First-principles data

SrSnTeO6 (P312)
functional: MACE-MPA-0 (machine-learned potential)
remark: without LO-TO splitting
top zone-centre optical mode: 641 1/cm

orthorhombic BaMo2O11Se2 (Cmc21, orthorhombic), (010)-plane biaxial strain: +2.25%, cell clamped out of plane
functional: PBEsol
remark: doubtful
reciprocal of the direction-averaged inverse hole effective mass: 4.210 m0